Calculated properties

## beta-Ge3N4 (P6_3/m)
PBE0 results
calculated maximum bandgap in the neighbourhood of the Fermi energy: 3.979 eV
calculated highest occupied to lowest unoccupied eigenvalue gap: 3.979 eV

## Tl3AsSeS2 (Cm)
r²SCAN results
remark: doubtful
lattice parameter b: 10.27 Å

## rhombohedral CsGeBr3, Al substituting for Ge (Al_Ge), 1/7 substitution
PBE+D3(BJ) results
remark: doubtful: it includes the strain energy of another functional's geometry
energy of substitution: -0.46 eV

## GaAs, (10-10) thin film, thickness ≈ 10 Å, N substituted for the outermost As
GGA-PBEsol results
electron affinity: 4.73 eV

## NbWS2Se2 (P-6m2), neutral W-on-Nb antisite, 24-atom cell
PBE+D3(BJ) results
average outward relaxation of the first-neighbor shell around the defect: -0.036 Å
greatest distance moved by any host atom: 0.065 Å

## rhombohedral TiAlGa2O6 (R3)
optB88-vdW results
remark: doubtful: it includes the strain energy of another functional's geometry
energy of mixing ΔE_mix (reference states: TiAl3O6 and TiGa3O6, both in space group R3): 4.501 meV atom⁻¹

## monoclinic VReSi4 (100) surface (C2/m), film thickness 7.7 Å
DFT-LDA results
remark: doubtful: it includes the strain energy of another functional's geometry
γ_surf: 2.65 J/m2

## monoclinic AgPS3 (C2/m)
PET-OMat-S (machine-learned potential) results
formation energy: -0.18 eV/atom